compound & case & method & remark & decadic logarithm of the reactive sticking coefficient at 300 °C in the absence of blocking by the layer \\
\hline
reaction Ru(cymene)(chd)* → Ru(cyclo[C(CH(CH3)2)CHCHC(CH2)CHCH])(chd)* + H* on Ru(0001) precovered with 5.0 H per nm² & 1.59 nm² cell, chd: 1,3-cyclohexadiene, cymene: p-cymene & harmonic transition-state theory on r²SCAN+rVV10//rev-vdW-DF2 & the same calculation in rev-vdW-DF2 missed its lab check on clean surfaces' barriers; the search may have missed a lower arrangement of the layer; any barrier to entering the layer is left out; may be too fast, as any rise to the separated fragments isn't counted & 0.0 \\
CH$_4$* dissociation to CH$_3$* + H* on C/Mo(321) with 5.4 C atoms/nm² & 1.11 nm² of surface per periodic cell & harmonic transition-state theory on rev-vdW-DF2 & this method missed its lab check on clean surfaces' barriers; the layer has a lower arrangement that the search missed; the surface itself rearranges; counts from the reactant's rearranged layer; any barrier to entering the layer is left out & -0.7 \\